{"compound": "monoclinic AgCu3P4Se4", "space_group": "Pm", "method": "r²SCAN-L", "remark": "doubtful: it includes the strain energy of another functional's geometry", "energy of mixing ΔE_mix (reference states: CuPSe and AgPSe, both in space group Pnma) [meV/atom]": 10.87}